beta-Si3N4 (space group P63/m), P replacing Si, spin-1/2 center with charge 0 and roughly C1 symmetry / PBEsol on HSE06 geometries (remark: this charge is never the stable one) / net spin on all the N atoms 0.38 electrons / net spin on all the P atoms 0.35 electrons / net spin on all the Si atoms 0.27 electrons